MoPtB2 (No. 62) by SevenNet-l3i5 (machine-learned potential) -> bulk modulus K 217 GPa
Mn3Co (No. 194), under 2 GPa by DFT-r2SCAN -> bulk modulus K 314 GPa
MoFeIr2 (No. 47), constrained to the CrFeIr2 lattice by SevenNet-0 (machine-learned potential) -> bulk modulus K 352 GPa
V3Nb2Al (No. 123) by PET-OMat-S (machine-learned potential) -> bulk modulus K 153 GPa
RbPuCO5 (No. 194) by MACE-MPA-0 (machine-learned potential) -> bulk modulus K 34 GPa
HfSiC2 (No. 156) by PET-OMat-S (machine-learned potential) -> bulk modulus K 158 GPa
TaTi5Pt2 (No. 115), constrained to the TaTi5Fe2 lattice by DFT-PBEsol -> bulk modulus K 251 GPa
Sc2NiAl3 (R-3m) by DFT-PBEsol -> bulk modulus K 106 GPa
CaSF (No. 12) by SevenNet-0 (machine-learned potential) -> bulk modulus K 44 GPa
GeSeS (No. 115) by r2SCAN+D3(BJ) (remark: doubtful: the cell is unstable against strain in DFT) -> bulk modulus K 33 GPa
MnAuNiAl (No. 47) by DFT (LDA) (remark: not the ground state) -> bulk modulus K 186 GPa
InCuAl2O4 (No. 187) by DFT-PBEsol -> bulk modulus K 166 GPa
NaBi2TaO6 (No. 146), R3-ordered, unlike-pair fraction 50% by MACE-MPA-0 (machine-learned potential) -> bulk modulus K 80 GPa
HfZrN2 (No. 12) by PET-OMAD-S (machine-learned potential) -> bulk modulus K 254 GPa
CuAl3As2S2 (No. 115) by DFT-PBEsol -> bulk modulus K 80 GPa
MnRh2Al4 (No. 123), constrained to the MnRh2Cd4 lattice by MACE-MPA-0 (machine-learned potential) -> bulk modulus K 29 GPa